{"compound": "cubic W3Tc", "space_group": "Pm-3n", "system": "(110) surface", "method": "DFT-r2SCAN", "γ_surf [J m⁻²]": 3.67}
{"compound": "Ti3Zn", "space_group": "Pm-3m", "system": "(111) surface", "method": "DFT-r2SCAN", "γ_surf [J m⁻²]": 2.02}
{"compound": "cubic YPt2Sn", "space_group": "Fm-3m", "system": "(110) surface", "method": "DFT-r2SCAN", "γ_surf [J m⁻²]": 0.89}
{"compound": "cubic YRu", "space_group": "Pm-3m", "system": "(211) surface", "method": "DFT-r2SCAN", "γ_surf [J m⁻²]": 1.78}